Simulation summary

gaseous Fe(dmbd)(CO)3 (dmbd: 2,3-dimethylbutadiene) was studied in ωB97M-V//PBE0-D3(BJ), where its ground-state spin multiplicity equals 1. Within ωB97M-V//ωB97X-D3(BJ), gaseous PH(OH)⁻ (anion of: hydrido(hydroxo)phosphorus) is found to have a spin multiplicity of the ground state of 1.